Simulation summary

MS2 predicts that B2 AlCo [Pm-3m] (remark: doubtful) has a calculated band gap of 0.00 eV. Experimentally, it has a band gap of 0 eV (metallic, no gap).
r2SCAN+rVV10 predicts that PdGeTe4 [P2/m] has a mean distance from the Te site to its 3 nearest neighbours of 2.759 Å.
HSE06+D3(BJ) gives CH2N4 [P1] (at a pressure of 2 GPa) (remark: without LO-TO splitting) a highest zone-center phonon frequency of 3342 cm-1.
PET-OMat-S (machine-learned potential) predicts that CaNiGeSi2 [I4mm] has a shear modulus (Hill average) of 39.78 GPa, a Young's modulus (Hill average) of 103.7 GPa, an elastic constant C11 of 117.3 GPa, an elastic constant C12 of 68.87 GPa, an elastic constant C13 of 65.23 GPa and an elastic constant C33 of 166.0 GPa.